Calculated properties

[HSE06] chalcopyrite CdSiAs2 in I-42d, [110]–[001] shear strain: +1.5%: calculated bandgap energy = 1.41 eV; vs experiment: unstrained CdSiAs2 (I-42d): band gap 1.6 eV
[HSE06] Ba6ZrSe2S6 in Fm-3m: calculated bandgap energy = 3.11 eV